ferroelectric t-BaTiO3(001) (P4mm) between (001)-oriented vanadium plates with no voltage across them, TiO2-terminated film of 17 cation planes, bcc V electrodes coherently strained to the film, sharp interfaces, monodomain by PBEsol with a finer k-mesh on r²SCAN+rVV10 geometries (remark: the same calculation in r2SCAN+rVV10 missed its lab check; the electrode is strained by up to 5.9%; carriers spilled into the film in r2SCAN+rVV10, so barriers and fields reflect a pinned band edge, not the interface; includes any change in the interface's bonding) => change in the electron barrier on polarization switching (pointing away from the electrode minus toward it) 0.20 eV
a shorted capacitor of polar (Pca21) HfO2 (001) between Re(0001) electrodes, 8 cation planes thick, hcp Re strained to fit the film, abrupt single-domain model, polarization counted from cubic fluorite by TASK on r²SCAN+rVV10 geometries (remark: the same calculation in r2SCAN+rVV10 missed its lab check; the electrode is strained by up to 5.3%; includes any change in the interface's bonding) => change in the electron barrier on polarization switching (pointing away from the electrode minus toward it) -1.17 eV
RuO2(110)/BaTiO3(001)/RuO2(110) capacitor (P4mm film, O-terminated electrodes) under short-circuit conditions, 11 cation planes thick, ending in TiO2, rutile RuO2 strained to fit the film, abrupt single-domain model by r²SCAN+rVV10 (remark: this method missed its lab check; sensitive to spin; includes any change in the interface's bonding) => change in the electron barrier on polarization switching (pointing away from the electrode minus toward it) 0.00 eV, change in the electron barrier on polarization switching (pointing away from the electrode minus toward it, scaled to a thick film) 0.00 eV, effective screening length 0.000 Å
a shorted capacitor of tetragonal (P4mm) KNbO3 (001) between Au(001) electrodes, 17 cation planes thick, ending in KO, fcc Au strained to fit the film, abrupt single-domain model by LDA on r²SCAN+rVV10 geometries (remark: the same calculation in r2SCAN+rVV10 missed its lab check; a band edge is near the Fermi level in r2SCAN+rVV10, so carriers may spill into the film; includes any change in the interface's bonding) => change in the electron barrier on polarization switching (pointing away from the electrode minus toward it) 0.36 eV